Simulation summary

Within PBEsol+D3(BJ), the (11-20) surface of Al2AsSb (R3m) (10.5 Å film) is found to have an electron affinity of 4.5 eV.
The (100) surface of CoPt2Ni3 (C2/m) (12.8 Å film) was studied in DFT-PBE, where its work function equals 5.2 eV.